First-principles data

tetragonal C2CaHfNi2 (P-4m2), under biaxial strain of -3% in the (001) plane by PET-OMat-S (machine-learned potential) -> E_strain 29.75 meV per atom, direction-averaged in-plane stress σip (positive for tension) -11.23 GPa
orthorhombic GeMnO4 (Cmmm), under biaxial strain of -1% in the (001) plane by PET-OMat-S (machine-learned potential) -> E_strain 2.272 meV per atom, direction-averaged in-plane stress σip (positive for tension) -3.809 GPa
monoclinic CdMg2O4Zn (C2/m), under biaxial strain of +1% in the (100) plane by LDA (remark: doubtful: it includes the strain energy of another functional's geometry) -> E_strain 5.268 meV per atom
monoclinic As2Ga3In2P3 (Cm), under biaxial strain of -1.5% in the (100) plane by PET-OMAD-S+D3(BJ) (machine-learned potential) -> E_strain 4.377 meV per atom, direction-averaged in-plane stress σip (positive for tension) -2.077 GPa
monoclinic S3TeZn4 (Cm), under biaxial strain of -3% in the (001) plane by PBEsol -> E_strain 14.48 meV per atom, direction-averaged in-plane stress σip (positive for tension) -3.609 GPa
orthorhombic PtSn4 (Ccce), +3% axial strain in the [001] direction by PET-MAD-S 1.6 (machine-learned potential) -> E_strain 5.035 meV per atom, uniaxial stress σ (positive in tension) 2.284 GPa
tetragonal AlGaP2 (P-4m2), under biaxial strain of +2.4% in the (110) plane by rSCAN -> E_strain 10.10 meV per atom, direction-averaged in-plane stress σip (positive for tension) 3.246 GPa
MoS4W, free-standing 2D crystal, uniaxial Δa/a0 = +1.5% at fixed transverse dimensions, with a the shortest lattice vector by MACE-MPA-0 (machine-learned potential) -> E_strain 3.089 meV per atom, uniaxial stress (tension positive) 2.185 N/m
rhombohedral LuNaS2 (R-3m), shear strain of +1.2% between the [1-100] and [11-20] directions by PET-OMat-S (machine-learned potential) -> E_strain 0.385 meV per atom, stress in shear 0.477 GPa
O2Ti(B), +2.4% biaxial strain in (001), no Poisson relaxation by PET-OMat-S (machine-learned potential) -> E_strain 17.81 meV per atom, direction-averaged in-plane stress σip (positive for tension) 9.066 GPa
Ge2S5SbSc, free-standing 2D crystal, uniaxial strain εxx = +2%, x ∥ shortest lattice vector by CHGNet 0.3.0 (machine-learned potential) -> E_strain -2.129 meV per atom, uniaxial stress (tension positive) 0.634 N/m
Zr2CoCu (Pm), +1.5% uniaxial strain along [001], other dimensions held by EAM (force field) (remark: doubtful: it relaxed to a cell whose proportions differ from the given one's by over 8%) -> E_strain 2.159 meV per atom, uniaxial stress σ (positive in tension) 2.759 GPa